crystal & system & method & remark & result \\
\hline
isolated neutral He–Ar diatomic system & lowest electronic state found, relative to the separate atoms & scalar-relativistic Hartree-Fock & the same calculation in r2SCAN missed its lab check on noble gases' repulsion below 80 eV & pair potential V(r) at r = 0.6 Å 78.11 eV; pair potential V(r) at r = 0.7 Å 50.78 eV; pair potential V(r) at r = 0.8 Å 36.04 eV; pair potential V(r) at r = 0.9 Å 27.44 eV; pair potential V(r) at r = 1 Å 20.89 eV; pair potential V(r) at r = 1.1 Å 15.60 eV \\
gas-phase dissociation AlMe2(nBu)⁻ → AlMe(nBu)⁻ + CH3 & - & ωB97M-V//ωB97X-D3(BJ) & not checked against measurements; the ion is at best metastable & E$_{diss}$ at 0 K 2.51 eV \\
isolated neutral Tc–Os diatomic system & lowest electronic state found, classical scattering by the repulsive part of the potential, Tc striking Os at rest, by laboratory energy & scalar-relativistic r2SCAN & not checked against measurements & S$_n$ at 151 eV 322 eV Å²; S$_n$ at 454 eV 665 eV Å²; S$_n$ at 1515 eV 1330 eV Å²; S$_n$ at 4544 eV 2250 eV Å² \\
isolated neutral Ar–Ta diatomic system & lowest electronic state found, relative to the separate atoms & scalar-relativistic r2SCAN & not checked against measurements & pair potential V(r) at r = 0.3 Å 7625.2 eV; pair potential V(r) at r = 0.35 Å 5090.8 eV; pair potential V(r) at r = 0.4 Å 3516.0 eV; pair potential V(r) at r = 0.45 Å 2469.2 eV; pair potential V(r) at r = 0.5 Å 1767.1 eV; pair potential V(r) at r = 0.6 Å 970.3 eV \\
isolated neutral Al–Te diatomic system & lowest electronic state found, positive if the Te end is positive & scalar-relativistic r2SCAN & - & μ at 1.1 Å separation 1.21 D; μ at 1.2 Å separation 0.83 D; μ at 1.3 Å separation 0.43 D; μ at 1.4 Å separation 0.02 D; μ at 1.5 Å separation -0.39 D; μ at 1.6 Å separation -0.78 D \\
hydrogen-covered silicon (001)-2×1 surface with a single subsurface carbon atom immediately under the reacting site & reaction GeH4(g) + H* → GeH3* + H2(g) (exchange with a surface group; the molecule's Ge atom gives one of its own H atoms to the leaving group, and takes the surface's) at a surface Si atom, 2.36 nm² cell & r2SCAN+rVV10 & not checked against measurements & E$_{ads}$ before reaction (negative = bound) -0.20 eV; energy change on going from the separated reactants to the separated products -0.26 eV; ΔE$_{rxn}$ from the separated reactants to the adsorbed products, prior to desorption -0.29 eV; ΔE$_{des}$ of the gaseous product 0.03 eV \\
Cu vacancy on Al-terminated C2/m CuAl(11-1) & top atoms shifted to the lowest form found in the cut's own cell, cell with β = 125° & RPBE + transition-state theory with r2SCAN vibrations & the same calculation in r2SCAN missed its lab check on pure metals' adatoms; its lowest form is Al vacancy plus Al on Cu's site; a lower path may exist; this form of the face wouldn't be stable in equilibrium & log10 D$_{defect}$ (cm²/s) at 300 °C, ⊥ [1$\bar{1}$0] -16.3 \\
the gas-phase dissociative electron attachment e⁻ + SnCl(NH2) → Sn(NH2) + Cl⁻ & - & CCSD(T)//ωB97X-D3(BJ) & not checked against measurements & minimum energy thermochemically required for the reaction at 0 K 0.55 eV \\
Ru(0001), with a full layer of H in fcc hollows & P atom (bonded to 3 H, and to Ru of the surface) of intact adsorbed PH3, coverage 0.99 per nm² & PBEsol ΔSCF on r2SCAN+rVV10 geometries & its lab check passed, but had no case like this & Fermi-referenced P 2p3/2 XPS binding energy calibrated to a single measured peak 131.00 eV \\
V_O with added N near the a-SiO$_2$/a-InGaZnO$_4$ interface & 0.8 Å into the amorphous InGaZnO4 from interface 1 & hybrid DFT (HSE06) & one site in one model; shallow levels aren't counted; the passivant doesn't stay bonded at the defect; includes a wider rearrangement of the stack; its depth differs with its charge & stable charge state at the a-InGaZnO$_4$ VBM 4 e; stable defect charge for the Fermi level at the bottom of the conduction band of amorphous InGaZnO$_4$ -1 e \\
LaNiO$_3$/t-KNbO$_3$ (P4mm)/LaNiO$_3$ (001) junction with LaO-terminated electrodes at zero bias (short circuit) & 17 cation planes thick, ending in NbO2, cubic perovskite LaNiO3 strained to fit the film, abrupt single-domain model, planes counted from the interface that the polarization points away from & r2SCAN+rVV10 & not checked against measurements & layer-resolved out-of-plane cation–anion polar shift (cation layer 7) 0.11 Å; layer-resolved out-of-plane cation–anion polar shift (cation layer 8) 0.06 Å; layer-resolved out-of-plane cation–anion polar shift (cation layer 9) 0.08 Å; layer-resolved out-of-plane cation–anion polar shift (cation layer 10) 0.04 Å; layer-resolved out-of-plane cation–anion polar shift (cation layer 11) 0.02 Å; layer-resolved out-of-plane cation–anion polar shift (cation layer 12) 0.00 Å \\
clean W(110) & reaction EtSH → SEt* + H* (dissociative adsorption), 1.13 nm² cell & RPBE//r2SCAN+rVV10 & not checked against measurements & E$_{ads}$ before reaction (negative = bound) -0.89 eV; reaction energy ΔE, separated reactants → product -2.38 eV \\
gas-phase reaction CH3CH2SH + Si(NH2)(OSiH3)3 → NH3 + Si(OSiH3)3(SCH2CH3) & second reactant: a molecular model of an amino group on oxide; surface modeled: silicon oxynitride & ωB97M-V//ωB97X-D3(BJ) & not checked against measurements & molar reaction enthalpy Δ$_r$H at T = 298 K 10.6 kJ mol⁻¹; reaction Gibbs energy Δ$_r$G at 100 °C and 1 bar 28.1 kJ mol⁻¹; reaction Gibbs energy Δ$_r$G at 200 °C and 1 bar 33.7 kJ mol⁻¹; reaction Gibbs energy Δ$_r$G at 300 °C and 1 bar 39.4 kJ mol⁻¹; reaction Gibbs energy Δ$_r$G at 400 °C and 1 bar 45.4 kJ mol⁻¹ \\
the Ir adatom on fcc Ir(331) & in a larger cell of 180 sites, ideal cut & DFT (r2SCAN) & not checked against measurements; may include the magnetism of the slab's underside; uses lower magnetic states in which it wasn't relaxed & formation energy relative to the bulk 0.82 eV \\
surface reaction cyclo[CH$_2$CH$_2$CH$_2$CH$_2$CH$_2$CH]* → cyclo[CH$_2$CH$_2$CH$_2$CH$_2$CHCH]* + H* over the Al-terminated (110) plane of Al$_3$Ti & - & harmonic transition-state theory on rev-vdW-DF2 & this method missed its lab check on barriers & log10 of the forward rate constant in s⁻¹ at 200 °C 2.0; log10 of the forward rate constant in s⁻¹ at 300 °C 4.0; log10 of the forward rate constant in s⁻¹ at 400 °C 5.4; log10 k$_b$ (s⁻¹ per site, unit coverages) at 300 °C 5.4 \\
gaseous InBr3(OMe2) & - & PBE0-D3(BJ) & - & shortest In-Br bond length (center to ligand) 2.461 Å; upper end of the range of central In to ligand Br distances 2.471 Å; coordination bond length In-O, central atom to ligand 2.276 Å; IAO partial charge of the central In atom 0.81 e; Q$_{Bader}$ of the central In 1.52 e \\
amorphous SiO$_2$ with 4.1 OH per 100 Å² of surface & reaction O-H* + MoO2Br2 → O-MoO2Br* + HBr at a full inhibitor layer of bis(dimethylamino)dimethylsilane (bound by SiMe2(NMe2)2 + H* → SiC4H12N* + C2H7N; 2.1 per nm²), less one molecule per cell,, 1.45 nm² cell & HSE06-D3(BJ)//r2SCAN+rVV10 & not checked against measurements; a higher saddle may lie on the way; an unconfirmed saddle; one patch of a glass that a learned potential made; the reference layer relaxed to a lower form; the slab has a lower form & saddle-point energy relative to the isolated reactants -0.07 eV; activation barrier from the adsorbed state 0.71 eV; change in transition-state energy due to the inhibitor (inhibited − uninhibited, most favorable site on each) -0.02 eV \\
OCH3 adsorbed on hydroxylated α-Al2O3(0001), with 15.3 bridging OH per nm² & coverage 0.73 per nm², intact & rev-vdW-DF2//r2SCAN+rVV10 & not checked against measurements & E$_{slab}$+ads − E$_{slab}$ − E$_{ads}$,free -0.60 eV \\
zinc-blende-type GaN alloyed with Zr, with cation-site fractions of 18.8% Zr and 6.25% compensating vacancies & stress-free, one quasi-random Ga36Zr9N48 cell & HSE06 on r2SCAN+rVV10 geometries & not checked against measurements & valence band top measured from that of the wurtzite phase, using anion alignment 0.07 eV; shift of the conduction band minimum from its wurtzite-phase value, referenced to the anions -0.06 eV \\
non-crystalline In–Ga–Zn oxide with [In]:[Ga]:[Zn] = 5:1:3 & O atom (bonded to 3 In and 1 Zn; 2.96 Å from the defect) (the higher in coupling of 2 such) at an O vacancy holding one H (charge -1; as H on metal; the missing O was bonded to 1 Ga and 2 Zn; nearest metals In at 1.6 Å, In at 1.8 Å, Zn at 1.9 Å, Zn at 3.5 Å and In at 3.6 Å) & DFT (r2SCAN) & such values missed their lab check; a learned potential made the glass; it may ionize in a larger cell; metals trap two of the electrons, and in HSE06 such forms are almost never as stable as charge +1 & ¹⁷O QCC (C_Q) 2.65 MHz; EFG asymmetry parameter η 0.83 \\
[Ta(C$_3$H$_4$O$_3$)(OH)$_3$(H$_2$O)] in aqueous solution & distorted octahedral, singlet, ligand bound by 1 alcohol O and 1 carboxyl O; ligand, in any protonation state: L-lactate & B3LYP-D4/C-PCM with no outer waters & - & length of the O–H bond to the most positive H atom 0.972 Å; zero-point vibrational energy (ZPVE) 356.3 kJ mol⁻¹; coordination number of Ta 6 \\
low-density a-InGaZnO$_4$ (ρ = 5.53 g/cm³) & O atom (bonded to 2 Ga and 1 Zn; 3.51 Å from the defect) at an O vacancy (charge 0; the missing O was bonded to 2 Ga and 2 Zn; nearest metals Ga at 1.2 Å, Zn at 1.8 Å, Zn at 1.9 Å, Ga at 2.6 Å and Ga at 2.9 Å) & DFT (r2SCAN) & not checked against measurements; a learned potential made the glass; with the core hole its sign may differ & ΔE$_B$(O 1s, initial state) with respect to the pristine-film O average 0.61 eV; defect-induced initial-state shift in the O 1s binding energy of the same atom 0.09 eV \\
the gas-phase dissociative electron attachment e⁻ + AsFBr → AsF⁻ + Br & - & CCSD(T)//ωB97X-D3(BJ) & not checked against measurements & minimum energy thermochemically required for the reaction at 0 K 1.65 eV \\
an SnS-type monolayer of GeS at the transition state of uniform polarization reversal & doped by two symmetric gates, carriers at 300 K, atoms held fixed & r2SCAN+rVV10 & not checked against measurements & electronic free energy relative to its polar form with 10×10¹³ holes per cm² 560.21 meV per 4-atom cell; electronic free energy relative to its polar form with 3×10¹³ holes per cm² 585.57 meV per 4-atom cell; electronic free energy relative to its polar form with 1×10¹³ holes per cm² 593.32 meV per 4-atom cell; electronic free energy relative to its polar form with no carriers 597.32 meV per 4-atom cell; electronic free energy relative to its polar form with 1×10¹³ electrons per cm² 576.62 meV per 4-atom cell; electronic free energy relative to its polar form with 3×10¹³ electrons per cm² 537.68 meV per 4-atom cell \\
RuO2 adsorbed on Ru/Si-terminated CsCl-type RuSi(110) & - & rev-vdW-DF2 & this method missed its lab check on binding energies; the surface itself rearranges & Gibbs free energy change on adsorption (harmonic) at 200 °C and 10 Pa -3.52 eV; Gibbs free energy change on adsorption (harmonic) at 300 °C and 10 Pa -3.24 eV; Gibbs free energy change on adsorption (harmonic) at 400 °C and 10 Pa -2.96 eV \\
pristine CoSi$_2$(111) terminated by a complete Si–Co–Si triple layer & surface Si atom (bonded to 3 Co and 2 Si, and to O of the adsorbate; level with the adsorbate-free surface's top heavy atom; one of 2 alike) beside intact adsorbed Si(OEt)4, coverage 0.91 per nm² & RPBE ΔSCF on r2SCAN+rVV10 geometries & its lab check passed, but had no case like this & Fermi-referenced Si 2p3/2 XPS binding energy calibrated to a single measured peak 99.79 eV; silicon 2p3/2 core-electron binding energy shift (ΔCEBE) from the same level in the substrate 0.29 eV \\
non-crystalline In–Ga–Zn oxide with [In]:[Ga]:[Zn] = 4:2:3 & mean spectrum of 8 random O atoms, defect-free, quenched sample 1, 1 eV broadening, energy scale calibrated to ZnO's measured peak & r2SCAN with half a core hole & not checked against measurements; a learned potential made the glass & oxygen K-edge photoabsorption cross section at peak 1 of 2 0.97 Mb; O K-edge XAS intensity at the top of peak 2 of 2 (as a cross section) 0.82 Mb \\
Si$_4$O$_5$N$_2$ in the amorphous state & reaction Si-N + HF → Si-F + H-N of one molecule with one Si-N bond, at one 1.84 Å bond picked for a low product, with the attacked Si bonded to 3 O and 1 N, and the leaving N to 3 Si at angles of 110° and 142° to the bond & r2SCAN+rVV10 & this method missed its lab check on reaction energies; a learned potential made the glass & reaction energy relative to the gas-phase molecule and the pristine glass (negative = exothermic) -2.89 eV \\
wurtzite AlN with Zn on 12.5% of the cation sites and Mo on 4.17% of the cation sites & stress-free, one quasi-random Al40Zn6Mo2N48 cell, single domain & r2SCAN+rVV10 & not checked against measurements; the gap is narrow, which makes responses unsure & piezoelectric stress coefficient e$_{33}$ 1.58 C m⁻²; piezoelectric stress coefficient e$_{31}$ -0.57 C m⁻²; piezoelectric stress coefficient e$_{15}$ -0.28 C m⁻²; piezoelectric stress constant e$_{31}$,f of a clamped thin film -1.10 C m⁻² \\
β-Si$_3$N$_4$ & Sb replacing N, on the N site with 3 Si neighbours at a mean 1.74 Å, net spin 1 μB at charge -1 and 0 μB at charge -2, in a metastable form at charge -2 & DFT (r2SCAN) & it has rearranged away from the named sites; one charge is never the lowest (negative U); this method missed its lab check & charge-state transition level (-1/-2) referenced to the VBM 4.00 eV; charge-state transition level (-1/-2) under the CBM 0.99 eV \\
the gas-phase reaction Al(iPr-amd)Cl2 → Al(CH3)Cl2 + CH3CH(CH3)NC(CH3)NCHCH3 & iPr-amd: N,N'-diisopropylacetamidinate & PBE0-D3(BJ) & a bond opens before this saddle, over an unknown barrier & magnitude of the imaginary vibrational wavenumber at the saddle point 419 cm-1; breaking C–C bond length in the transition state 2.007 Å; Al-N bond length in the transition state (breaking bond) 2.986 Å; length of the forming Al-C bond in the transition state 2.101 Å \\
clean (100) surface of TiN & reaction SiPh(OMe)3 → SiPh(OMe)2* + OMe* (SiPh(OMe)3 = trimethoxy(phenyl)silane), 1.16 nm² cell & optB88-vdW//r2SCAN+rVV10 & r2SCAN+rVV10 missed its lab check on barriers; crowded by its periodic images & activation barrier from the adsorbed state 1.02 eV; saddle-point energy relative to the isolated reactants -1.25 eV \\